First-principles data

DFT (PBEsol) gives MoSi2-type FeAl$_2$ (space group I4/mmm) an atomic volume of 12 Å3/atom. DFT (PBE) predicts that lithium hydride (LiH) (space group Fm$\bar{3}$m) has a hole eff. mass (directional harmonic avg.) of 0.422 mₑ and an ω$_{max}$(Γ) of the simulation cell of 1033 cm⁻¹. DFT (PBEsol) predicts that a (110) film of ordered Sc$_{0.5}$In$_{0.5}$N (parent-cubic {100} orientation, with a thickness of about 9 Å) has a valence band maximum below the vacuum level of 3.9 eV. rSCAN predicts that Li substituting for Fe in Cu2FeGeS4 (space group Fmm2) (1 in 4) (remark: doubtful: it includes the strain energy of another functional's geometry) has an energy of substitution of -1.4 eV.